triclinic C13H11FeNO in P-1, #2; HSE06; computed band gap 4.20 eV
Ir6ZnAl5 in Cmmm; r2SCAN (remark: metallic, and in good metals electrons carry most of the heat); Pugh's ratio B/G 1.80; longitudinal speed of sound 5.57 km s⁻¹; transverse speed of sound 3.15 km s⁻¹; Debye-averaged speed of sound 3.50 km s⁻¹; Debye temperature T_D 439 K; minimum lattice thermal conductivity 1.2 W m-1 K-1
trigonal RbSrAsCl6 in P312, #149; r2SCAN+rVV10; effective mass of conduction electrons within the a–b plane 2.1 m0; m_e* along c 1.2 m0
monoclinic SrCeSiO5 in C2/c, #15; r2SCAN shifted to the HSE06 gap; n(0) 1.84; high-frequency dielectric constant ε_∞ 3.38; refractive index at 589 nm 1.88; static electronic birefringence 0.112; refractive-index anisotropy at 589 nm 0.122; Abbe number (ν_d) 29
tetragonal SrPd4Si2 in P4_2/mnm, #136; r2SCAN; n(Pd 4d) per atom summed over filled states 9.3; occupied Pd 4d band center relative to the Fermi level -3.44 eV; n(Si 3p) per atom summed over filled states 2.9; occupied Si 3p band center relative to the Fermi level -3.62 eV
tetragonal Y2PdPt3Ge4 in P-4m2, #115; r2SCAN; n(Ge 4s) per atom summed over filled states 1.4; occupied Ge 4s band center relative to the Fermi level -9.52 eV; n(Ge 4p) per atom summed over filled states 2.9; occupied Ge 4p band center relative to the Fermi level -4.05 eV
triclinic Sr18Ni13O42 in P1, #1; r2SCAN+U; density-of-states mass of conduction electrons 12 m0; electron effective density of states (Nc) at 300 K 9.9e+20 cm⁻³; energy separation to the next conduction band of the same spin 0.04 eV; energy separation to the opposite-spin conduction band minimum 0.41 eV; effective hole mass for density of states calculations 13 m0; effective valence band density of states (300 K) 1.1e+21 cm⁻³
PdAgAu2 in P4/mmm; r2SCAN; electric field gradient V_zz at Pd -1.35 ×10²¹ V/m²; (V_xx − V_yy)/V_zz at the Pd site 0.00; absolute value of the nuclear quadrupole coupling constant of palladium 21.5 MHz; Pd NQR frequency ν_NQR (highest line) 6.45 MHz; electric field gradient V_zz at Ag 0.66 ×10²¹ V/m²; (V_xx − V_yy)/V_zz at the Ag site 0.00
Pd8Al2Sn in C2/m; r2SCAN; modulus of rigidity 43.1 GPa; elastic modulus (E) 119 GPa; Poisson's ratio 0.38; mass per unit volume 10.2 g/cm3; bulk modulus 159 GPa; elastic anisotropy index Aᵁ 0.99
cubic ScNbCo4 in F-43m, #216; r2SCAN (remark: metallic, and in good metals electrons carry most of the heat); Pugh's ratio B/G 2.49; longitudinal speed of sound 5.79 km s⁻¹; transverse speed of sound 2.96 km s⁻¹; Debye-averaged speed of sound 3.32 km s⁻¹; Debye temperature T_D 418 K; minimum lattice thermal conductivity 1.2 W m-1 K-1
rhombohedral AgTe2Se in R3m, #160; r2SCAN+rVV10; Ag 4d PDOS at E_F (states/eV/Ag atom) 0.053; Te 5s PDOS at E_F (states/eV/Te atom) 0.029; Te 5p PDOS at E_F (states/eV/Te atom) 0.83; Se 4p PDOS at E_F (states/eV/Se atom) 0.57
monoclinic UOBr2 in Cm, #8; r2SCAN+rVV10; spin splitting between the valence band edges 1.46 eV; spin splitting between the conduction band edges 0.72 eV
hexagonal SrAg6Al4 in P-6m2, #187; r2SCAN; average Bader volume of Sr 19.4 Å3; average Bader volume of Ag 23.1 Å3; average Bader volume of Al 12.9 Å3
tetragonal ordered Rb0.5K0.5YbP in P4mm, #99; r2SCAN+rVV10; electric field gradient V_zz at Rb -2.10 ×10²¹ V/m²; (V_xx − V_yy)/V_zz at the Rb site 0.00; absolute value of the nuclear quadrupole coupling constant of rubidium 6.77 MHz; Rb NQR frequency ν_NQR (highest line) 3.39 MHz; electric field gradient V_zz at K -1.24 ×10²¹ V/m²; (V_xx − V_yy)/V_zz at the K site 0.00
elpasolite Cs2NaLaF6 in Fm-3m; HSE06; computed band gap 8.78 eV
monoclinic PdSnP in P2_1/c, #14; r2SCAN; average Bader volume of Pd 17.9 Å3; average Bader volume of Sn 20.7 Å3; average Bader volume of P 19.3 Å3
La2NiCu3 in Pmm2; r2SCAN; bulk modulus B_0 76 GPa
monoclinic TlV2WO8 in C2/m, #12; r2SCAN+U; closest V–O contact distance 1.61 Å; closest W–O contact distance 1.93 Å; closest Tl–O contact distance 2.95 Å
monoclinic Y2BrCl2 in C2/m, #12; r2SCAN+rVV10 shifted to the HSE06 gap; n(0) 2.73; high-frequency dielectric constant ε_∞ 7.47; refractive index at 589 nm 2.37; static electronic birefringence 0.211; refractive-index anisotropy at 589 nm 1.007; threshold energy for direct absorption of 1 per micrometer 1.34 eV
orthorhombic BaYAgTe2S in Cmcm, #63; HSE06; computed band gap 1.55 eV
tetragonal La2Y2Si2O in I4/mmm, #139; r2SCAN; n(Si 3p) per atom summed over filled states 3.2; occupied Si 3p band center relative to the Fermi level -2.00 eV; n(O 2p) per atom summed over filled states 4.8; occupied O 2p band center relative to the Fermi level -6.04 eV
monoclinic KAuI3 in P2_1/c, #14; HSE06; computed E_g^dir 0.87 eV; computed band gap with SOC 0.69 eV; computed min. direct gap (incl. SOC) 0.69 eV
Ni3Cu4Au2 in C2/m; r2SCAN; Fermi-level density of states 0.53 per eV per atom
HfZr3Se6 in C2/m; r2SCAN; formation energy per atom -1.54 eV atom⁻¹